Simulation summary

Within r2SCAN meta-GGA, an O atom (bonded to 3 Ga; 3.49 Å from the defect) at interstitial H (charge -1; as a hydroxyl; nearest metals Ga at 2.4 Å, In at 2.8 Å, Ga at 2.9 Å, Ga at 3.1 Å and Ga at 3.4 Å) in amorphous In-Ga oxide (In:Ga = 1:2) (remark: such values missed their lab check; a learned potential made the glass; metals trap two of the electrons, and in HSE06 such forms are almost never as stable as charge +1) is found to have a quadrupole coupling C_Q of ¹⁷O of 6.09 MHz and a field-gradient asymmetry η of 0.50.